DFT results

crystal  space group  functional  result
C$_{10}$H$_{24}$GaN$_3$  P$\bar{1}$, triclinic  r2SCAN+rVV10  principal component of the electric field gradient at the gallium site 18.7 ×10²¹ V/m²; gallium electric field gradient (EFG) asymmetry parameter 0.30; absolute value of the nuclear quadrupole coupling constant of gallium 77.5 MHz; highest ν$_{NQR}$(Ga) 39.3 MHz
Nb$_2$Ni$_2$Zn  P4/mbm, tetragonal  r2SCAN meta-GGA  principal component of the electric field gradient at the niobium site 5.86 ×10²¹ V/m²; niobium electric field gradient (EFG) asymmetry parameter 0.42; absolute value of the nuclear quadrupole coupling constant of niobium 45.3 MHz; highest ν$_{NQR}$(Nb) 7.44 MHz; principal component of the electric field gradient at the nickel site 3.84 ×10²¹ V/m²; nickel electric field gradient (EFG) asymmetry parameter 0.23